{"formula": "gas-phase reaction Ti(NMe2)(OiPr)3 → Ti(OiPr)3 + NMe2", "xc": "a collision-limit estimate on r2SCAN-D4//PBE0-D3(BJ)", "remark": "not checked against measurements", "log10 of an upper bound on the high-pressure rate constant in s⁻¹ at 200 °C": -11.8, "log10 of an upper bound on the high-pressure rate constant in s⁻¹ at 300 °C": -6.1, "log10 of an upper bound on the high-pressure rate constant in s⁻¹ at 400 °C": -2.0}
{"formula": "gas-phase reaction ZrCp(OH)3 → ZrCp(OH)2 + OH", "xc": "a collision-limit estimate on ωB97M-V//PBE0-D3(BJ)", "remark": "not checked against measurements", "log10 of an upper bound on the high-pressure rate constant in s⁻¹ at 200 °C": -37.7, "log10 of an upper bound on the high-pressure rate constant in s⁻¹ at 300 °C": -28.3, "log10 of an upper bound on the high-pressure rate constant in s⁻¹ at 400 °C": -21.8}
{"formula": "gas-phase reaction CoH(CO)4 → CoH(CO)3 + CO", "xc": "a collision-limit estimate on ωB97M-V//PBE0-D3(BJ)", "remark": "not checked against measurements; unsure, as CCSD(T) disagrees", "log10 of an upper bound on the high-pressure rate constant in s⁻¹ at 200 °C": 4.0, "log10 of an upper bound on the high-pressure rate constant in s⁻¹ at 300 °C": 6.5, "log10 of an upper bound on the high-pressure rate constant in s⁻¹ at 400 °C": 8.2}
{"formula": "gas-phase reaction Ca(NH2)2 → Ca(NH2) + NH2", "xc": "a collision-limit estimate on ωB97M-V//PBE0-D3(BJ)", "remark": "not checked against measurements", "log10 of an upper bound on the high-pressure rate constant in s⁻¹ at 200 °C": -19.4, "log10 of an upper bound on the high-pressure rate constant in s⁻¹ at 300 °C": -13.1, "log10 of an upper bound on the high-pressure rate constant in s⁻¹ at 400 °C": -8.7}
{"formula": "gas-phase reaction SeCl(OH) → SeCl + OH", "xc": "a collision-limit estimate on CCSD(T)//PBE0-D3(BJ)", "remark": "not checked against measurements", "log10 of an upper bound on the high-pressure rate constant in s⁻¹ at 200 °C": -12.6, "log10 of an upper bound on the high-pressure rate constant in s⁻¹ at 300 °C": -7.5, "log10 of an upper bound on the high-pressure rate constant in s⁻¹ at 400 °C": -3.9}
{"formula": "gas-phase reaction BEtCl2 → BEtCl + Cl", "xc": "a collision-limit estimate on CCSD(T)//PBE0-D3(BJ)", "remark": "not checked against measurements", "log10 of an upper bound on the high-pressure rate constant in s⁻¹ at 200 °C": -38.2, "log10 of an upper bound on the high-pressure rate constant in s⁻¹ at 300 °C": -28.6, "log10 of an upper bound on the high-pressure rate constant in s⁻¹ at 400 °C": -21.8}
{"formula": "gas-phase reaction ZrF(NMe2)3 → ZrF(NMe2)2 + NMe2", "xc": "a collision-limit estimate on CCSD(T)//PBE0-D3(BJ)", "remark": "not checked against measurements", "log10 of an upper bound on the high-pressure rate constant in s⁻¹ at 200 °C": -21.4, "log10 of an upper bound on the high-pressure rate constant in s⁻¹ at 300 °C": -14.2, "log10 of an upper bound on the high-pressure rate constant in s⁻¹ at 400 °C": -9.2}
{"formula": "gas-phase reaction Si(OH)2 → Si(OH) + OH", "xc": "a collision-limit estimate on ωB97M(2)//PBE0-D3(BJ)", "remark": "not checked against measurements", "log10 of an upper bound on the high-pressure rate constant in s⁻¹ at 200 °C": -40.5, "log10 of an upper bound on the high-pressure rate constant in s⁻¹ at 300 °C": -30.3, "log10 of an upper bound on the high-pressure rate constant in s⁻¹ at 400 °C": -23.2}
{"formula": "gas-phase reaction Sc(vinyl)Cl2 → ScCl2 + vinyl", "xc": "a collision-limit estimate on CCSD(T)//PBE0-D3(BJ)", "remark": "not checked against measurements", "log10 of an upper bound on the high-pressure rate constant in s⁻¹ at 200 °C": -20.2, "log10 of an upper bound on the high-pressure rate constant in s⁻¹ at 300 °C": -13.5, "log10 of an upper bound on the high-pressure rate constant in s⁻¹ at 400 °C": -8.7}
{"formula": "gas-phase reaction GeCl2(NH3) → GeCl2 + NH3", "xc": "a collision-limit estimate on CCSD(T)//PBE0-D3(BJ)", "remark": "not checked against measurements", "log10 of an upper bound on the high-pressure rate constant in s⁻¹ at 200 °C": 8.1, "log10 of an upper bound on the high-pressure rate constant in s⁻¹ at 300 °C": 9.7, "log10 of an upper bound on the high-pressure rate constant in s⁻¹ at 400 °C": 10.7}
{"formula": "gas-phase reaction IrF6 → IrF5 + F", "xc": "a collision-limit estimate on CCSD(T)//PBE0-D3(BJ)", "remark": "not checked against measurements", "log10 of an upper bound on the high-pressure rate constant in s⁻¹ at 200 °C": -13.3, "log10 of an upper bound on the high-pressure rate constant in s⁻¹ at 300 °C": -7.8, "log10 of an upper bound on the high-pressure rate constant in s⁻¹ at 400 °C": -3.9}
{"formula": "gas-phase reaction BiH2(NHtBu) → BiH2 + NHtBu", "xc": "a collision-limit estimate on CCSD(T)//PBE0-D3(BJ)", "remark": "not checked against measurements", "log10 of an upper bound on the high-pressure rate constant in s⁻¹ at 200 °C": -2.6, "log10 of an upper bound on the high-pressure rate constant in s⁻¹ at 300 °C": 1.1, "log10 of an upper bound on the high-pressure rate constant in s⁻¹ at 400 °C": 3.7}
{"formula": "gas-phase reaction SbH2Ph → SbH2 + Ph", "xc": "a collision-limit estimate on PBE0-D3(BJ)", "remark": "not checked against measurements", "log10 of an upper bound on the high-pressure rate constant in s⁻¹ at 200 °C": -12.2, "log10 of an upper bound on the high-pressure rate constant in s⁻¹ at 300 °C": -7.0, "log10 of an upper bound on the high-pressure rate constant in s⁻¹ at 400 °C": -3.3}
{"formula": "gas-phase reaction Li(OEt) → Li + OEt", "xc": "a collision-limit estimate on ωB97M-V//PBE0-D3(BJ)", "remark": "not checked against measurements", "log10 of an upper bound on the high-pressure rate constant in s⁻¹ at 200 °C": -24.4, "log10 of an upper bound on the high-pressure rate constant in s⁻¹ at 300 °C": -17.2, "log10 of an upper bound on the high-pressure rate constant in s⁻¹ at 400 °C": -12.2}
{"formula": "gas-phase reaction [PbBr2]2 → 2 PbBr2", "xc": "a collision-limit estimate on r2SCAN-D4//PBE0-D3(BJ)", "remark": "not checked against measurements", "log10 of an upper bound on the high-pressure rate constant in s⁻¹ at 200 °C": 5.7, "log10 of an upper bound on the high-pressure rate constant in s⁻¹ at 300 °C": 8.0, "log10 of an upper bound on the high-pressure rate constant in s⁻¹ at 400 °C": 9.7}
{"formula": "gas-phase reaction Ag(hfac)(PF3) → Ag(hfac) + PF3", "case": "hfac: hexafluoroacetylacetonato", "xc": "a collision-limit estimate on CCSD(T)//PBE0-D3(BJ)", "remark": "not checked against measurements", "log10 of an upper bound on the high-pressure rate constant in s⁻¹ at 200 °C": 6.8, "log10 of an upper bound on the high-pressure rate constant in s⁻¹ at 300 °C": 8.8, "log10 of an upper bound on the high-pressure rate constant in s⁻¹ at 400 °C": 10.2}
{"formula": "gas-phase reaction ReBr5 → ReBr4 + Br", "xc": "a collision-limit estimate on r2SCAN-D4//PBE0-D3(BJ)", "remark": "not checked against measurements; a ground state's spin is unsure", "log10 of an upper bound on the high-pressure rate constant in s⁻¹ at 200 °C": -6.5, "log10 of an upper bound on the high-pressure rate constant in s⁻¹ at 300 °C": -2.4, "log10 of an upper bound on the high-pressure rate constant in s⁻¹ at 400 °C": 0.4}
{"formula": "gas-phase reaction PtCl2(cod) → PtCl(cod) + Cl", "case": "cod: 1,5-cyclooctadiene", "xc": "a collision-limit estimate on PBE0-D3(BJ)", "remark": "not checked against measurements", "log10 of an upper bound on the high-pressure rate constant in s⁻¹ at 200 °C": -21.4, "log10 of an upper bound on the high-pressure rate constant in s⁻¹ at 300 °C": -14.5, "log10 of an upper bound on the high-pressure rate constant in s⁻¹ at 400 °C": -9.7}
{"formula": "gas-phase reaction GaH2Cl → GaH2 + Cl", "xc": "a collision-limit estimate on CCSD(T)//PBE0-D3(BJ)", "remark": "not checked against measurements", "log10 of an upper bound on the high-pressure rate constant in s⁻¹ at 200 °C": -32.5, "log10 of an upper bound on the high-pressure rate constant in s⁻¹ at 300 °C": -24.0, "log10 of an upper bound on the high-pressure rate constant in s⁻¹ at 400 °C": -18.0}
{"formula": "gas-phase reaction Ta(NtBu)Me3 → Ta(NtBu)Me2 + Me", "xc": "a collision-limit estimate on PBE0-D3(BJ)", "remark": "not checked against measurements", "log10 of an upper bound on the high-pressure rate constant in s⁻¹ at 200 °C": -18.1, "log10 of an upper bound on the high-pressure rate constant in s⁻¹ at 300 °C": -11.7, "log10 of an upper bound on the high-pressure rate constant in s⁻¹ at 400 °C": -7.2}
{"formula": "the gas-phase reaction ZnMe(NEtMe) → ZnMe + NEtMe", "xc": "a collision-limit estimate on ωB97M(2)//PBE0-D3(BJ)", "remark": "not checked against measurements", "log10 of an upper bound on the high-pressure rate constant in s⁻¹ at 200 °C": -15.2, "log10 of an upper bound on the high-pressure rate constant in s⁻¹ at 300 °C": -9.3, "log10 of an upper bound on the high-pressure rate constant in s⁻¹ at 400 °C": -5.1}
{"formula": "gas-phase reaction PH2 → PH + H", "xc": "a collision-limit estimate on ωB97M(2)//PBE0-D3(BJ)", "remark": "not checked against measurements", "log10 of an upper bound on the high-pressure rate constant in s⁻¹ at 200 °C": -19.6, "log10 of an upper bound on the high-pressure rate constant in s⁻¹ at 300 °C": -13.4, "log10 of an upper bound on the high-pressure rate constant in s⁻¹ at 400 °C": -9.1}
{"formula": "gas-phase reaction GeH3(OSiMe3) → GeH3 + OSiMe3", "xc": "a collision-limit estimate on CCSD(T)//PBE0-D3(BJ)", "remark": "not checked against measurements", "log10 of an upper bound on the high-pressure rate constant in s⁻¹ at 200 °C": -30.4, "log10 of an upper bound on the high-pressure rate constant in s⁻¹ at 300 °C": -21.9, "log10 of an upper bound on the high-pressure rate constant in s⁻¹ at 400 °C": -15.9}
{"formula": "gas-phase reaction ZnHI → ZnH + I", "xc": "a collision-limit estimate on PBE0-D3(BJ)", "remark": "not checked against measurements", "log10 of an upper bound on the high-pressure rate constant in s⁻¹ at 200 °C": -20.2, "log10 of an upper bound on the high-pressure rate constant in s⁻¹ at 300 °C": -13.9, "log10 of an upper bound on the high-pressure rate constant in s⁻¹ at 400 °C": -9.5}
{"formula": "gas-phase reaction WCl5I → WCl5 + I", "xc": "a collision-limit estimate on r2SCAN-D4//PBE0-D3(BJ)", "remark": "not checked against measurements; spin-orbit coupling is treated only roughly", "log10 of an upper bound on the high-pressure rate constant in s⁻¹ at 200 °C": 6.4, "log10 of an upper bound on the high-pressure rate constant in s⁻¹ at 300 °C": 8.2, "log10 of an upper bound on the high-pressure rate constant in s⁻¹ at 400 °C": 9.4}
{"formula": "gas-phase reaction [ZnCl(NH2)]2 → 2 ZnCl(NH2)", "xc": "a collision-limit estimate on PBE0-D3(BJ)", "remark": "not checked against measurements", "log10 of an upper bound on the high-pressure rate constant in s⁻¹ at 200 °C": 1.2, "log10 of an upper bound on the high-pressure rate constant in s⁻¹ at 300 °C": 4.4, "log10 of an upper bound on the high-pressure rate constant in s⁻¹ at 400 °C": 6.6}
{"formula": "the gas-phase reaction SnH3Et → SnH3 + Et", "xc": "a collision-limit estimate on CCSD(T)//PBE0-D3(BJ)", "remark": "not checked against measurements", "log10 of an upper bound on the high-pressure rate constant in s⁻¹ at 200 °C": -11.2, "log10 of an upper bound on the high-pressure rate constant in s⁻¹ at 300 °C": -5.9, "log10 of an upper bound on the high-pressure rate constant in s⁻¹ at 400 °C": -2.3}
{"formula": "gas-phase reaction VCl3(OH) → VCl3 + OH", "xc": "a collision-limit estimate on ωB97M(2)//PBE0-D3(BJ)", "remark": "not checked against measurements", "log10 of an upper bound on the high-pressure rate constant in s⁻¹ at 200 °C": -23.2, "log10 of an upper bound on the high-pressure rate constant in s⁻¹ at 300 °C": -16.1, "log10 of an upper bound on the high-pressure rate constant in s⁻¹ at 400 °C": -11.2}
{"formula": "gas-phase reaction SeCl(OtBu) → SeCl + OtBu", "xc": "a collision-limit estimate on ωB97M(2)//PBE0-D3(BJ)", "remark": "not checked against measurements", "log10 of an upper bound on the high-pressure rate constant in s⁻¹ at 200 °C": -8.5, "log10 of an upper bound on the high-pressure rate constant in s⁻¹ at 300 °C": -3.8, "log10 of an upper bound on the high-pressure rate constant in s⁻¹ at 400 °C": -0.5}
{"formula": "the gas-phase reaction InH3(OMe2) → InH3 + Me2O", "xc": "a collision-limit estimate on ωB97M-V//PBE0-D3(BJ)", "remark": "not checked against measurements", "log10 of an upper bound on the high-pressure rate constant in s⁻¹ at 200 °C": 10.0, "log10 of an upper bound on the high-pressure rate constant in s⁻¹ at 300 °C": 11.1, "log10 of an upper bound on the high-pressure rate constant in s⁻¹ at 400 °C": 11.8}
{"formula": "the gas-phase reaction GeCl3(OSiMe3) → GeCl3 + OSiMe3", "xc": "a collision-limit estimate on ωB97M(2)//PBE0-D3(BJ)", "remark": "not checked against measurements", "log10 of an upper bound on the high-pressure rate constant in s⁻¹ at 200 °C": -29.1, "log10 of an upper bound on the high-pressure rate constant in s⁻¹ at 300 °C": -20.6, "log10 of an upper bound on the high-pressure rate constant in s⁻¹ at 400 °C": -14.6}
{"formula": "gas-phase reaction In(NMe2)2(OH) → In(NMe2)2 + OH", "xc": "a collision-limit estimate on ωB97M(2)//PBE0-D3(BJ)", "remark": "not checked against measurements", "log10 of an upper bound on the high-pressure rate constant in s⁻¹ at 200 °C": -23.0, "log10 of an upper bound on the high-pressure rate constant in s⁻¹ at 300 °C": -15.9, "log10 of an upper bound on the high-pressure rate constant in s⁻¹ at 400 °C": -10.9}